When an O atom (bonded to 3 In at 2.05 to 2.11 Å) in a-InGaZnO4 at a low density of 5.53 g/cm³ (defect-free, quenched sample 3) is calculated with HSE06 on r2SCAN geometries (remark: such values missed their lab check; a learned potential made the glass), the C_Q (e²qQ/h) of ¹⁷O is 5.38 MHz.